Computed values

| formula | case | method | remark | result |
|---|---|---|---|---|
| interstitially incorporated Mn in amorphous SiO2 | defect charge 0, ensemble average over cells | DD-PBE0 on r²SCAN geometries | not checked against measurements; a learned potential made the glass; charge or spin leaves the guest in some cells | energy barrier to migrate 10 Å from the most stable site 2.21 eV |
| Si0.5Ge0.5(100)-(2×1), with one F on each dimer atom | etch step (*Ge)SiF3 + *Ge-F → *Ge + *Ge + SiF4(g) (SiF4 leaving, with a neighbour's F; once the site has reacted with 2 F2), initial bond lengths at one Si site: Si–F 1.56, 1.59, 1.59 Å, Si–Ge 2.36 Å, cell area 1.22 nm² | transition-state theory on RPBE//r²SCAN+rVV10 | r2SCAN+rVV10 missed its lab check on barriers; one random arrangement of the alloy | log10 of the rate coefficient for barrier crossing in s⁻¹ at 25 °C 4.7; log10 of the rate coefficient for barrier crossing in s⁻¹ at 250 °C 8.2; log10 of the rate coefficient for barrier crossing in s⁻¹ at 600 °C 10.0 |
| interstitial H in amorphous In-Ga-Zn oxide (In:Ga:Zn = 1:3:6) | 154-atom sample no. 4, Fermi level at the conduction band minimum, against ½H2 | DD-PBE0 | a learned potential made the glass; the activation energy is too high, to judge by measurements | formation plus migration energy for long-range diffusion, from the lowest-energy site, charge state +1 0.88 eV |
| the gas-phase dissociation HfCpH⁻ → HfH + Cp⁻ | - | ωB97M-V//ωB97X-D3(BJ) | not checked against measurements | dissociation energy D_0 3.06 eV |
| Al(CH3CH(CH2)CH3)2(Me-amd) adsorbate on the (Al,Co)-terminated CoAl(110) slab | Me-amd: N,N'-dimethylacetamidinate | rev-vdW-DF2 | the program warned about an electronic state | shortest Al–Co bond length between adsorbate and surface 2.41 angstrom; shortest bond from adsorbate Al to surface Al 3.04 angstrom; shortest N–Co bond length between adsorbate and surface 2.01 angstrom; shortest N–Al bond length between adsorbate and surface 2.04 angstrom; intramolecular Al–C bond length of the adsorbed species 2.03 angstrom; maximum C-C bond length within the adsorbate 1.54 angstrom |
| aqueous cleavage of the Sn-O bond of Sn(CH3)(OH)2-OSn(OH)2CH3 (a cluster model of a tin-oxo resist) by H2PO4⁻ | 3 additional explicit water molecules, 1 M etchant, pathway in which the metal first binds the incoming group | PBE0-D3(BJ)/SMD//B3LYP-D4 | this method missed its lab check; the vibrations don't confirm a saddle; includes the metal's uptake of water; the metal may hold too few waters; forms with a further bridge, which can be much lower, were left out | ΔG‡(TS1) vs. separated reactants (Sn–O formation, 25 °C) -4.6 kJ mol⁻¹ |
| w-InN | P_In defect, q = +2, n_def = 1 × 10²⁰ cm⁻³, no scattering by free carriers | HSE06 (partly with r²SCAN force constants) + T-matrix and Boltzmann transport | the same calculation in r2SCAN missed its lab check on dopants that give free carriers | average defect scattering rate of 0.5 THz phonons from mass contrast alone 0.0093 ns⁻¹; average defect scattering rate of 1 THz phonons from mass contrast alone 0.14 ns⁻¹; average defect scattering rate of 1.5 THz phonons from mass contrast alone 0.67 ns⁻¹; average defect scattering rate of 2 THz phonons from mass contrast alone 2.0 ns⁻¹; average defect scattering rate of 3 THz phonons from mass contrast alone 16 ns⁻¹; average defect scattering rate of 4 THz phonons from mass contrast alone 42 ns⁻¹ |
| polar orthorhombic (Pca21) Hf0.5Zr0.5O2 with Ce on 9.38% of the cation sites | stress-free, one quasi-random Zr15Hf14Ce3O64 cell, uniform polarization reversal with the polar and spacer layers swapping roles | r²SCAN+rVV10 | not checked against measurements | E_reversed − E_initial (dopants fixed in place) 0.0 meV per formula unit; P_sp (half the switching charge along c) 49.7 μC cm⁻² |